The reaction H* + H* → H2(g) (recombinative desorption) at the two atoms of one dimer (In-H and P-H) on otherwise pristine InP(001)-2×4 in the mixed-dimer model (A = 2.77 nm² per surface cell) was studied in r2SCAN+rVV10, where its Bader charge of the reacting In atom at the transition state equals 0.51 e and its Bader charge of the reacting P atom at the transition state equals -0.80 e.